Computed values

In4GeS3 (space group I4/mmm) by MACE-MPA-0 (machine-learned potential) → formation energy from the elements -0.3 eV per atom